First-principles data

crystal  space group  system  functional  remark  result
tetragonal LaRuGe  No. 129  (001) surface plane  RPBE  -  RPBE activation energy for N$_{2}$ dissociation from the gas phase 1.88 eV; RPBE activation energy for N$_{2}$* dissociation 2.08 eV; RPBE transition-state energy for N$_{2}$ dissociation 1.88 eV; RPBE E$_{ads}$(N$_{2}$, molecular) -0.20 eV; dissociative chemisorption energy of N$_{2}$ with fragments on neighbouring sites at the RPBE level -0.26 eV
ZrMoP  P-62m  (11-21) surface  RPBE  on the ZrP side of (11−21), nearest to Mo  RPBE activation energy for N$_{2}$ dissociation from the gas phase 0.07 eV; dissociative chemisorption energy of N$_{2}$ with fragments on neighbouring sites at the RPBE level -2.16 eV